Simulation summary

Ag$_{2}$ZnSnTe$_{2}$S$_{2}$ in #42 by r²SCAN+rVV10 => volume per atom 26.8 Å3/atom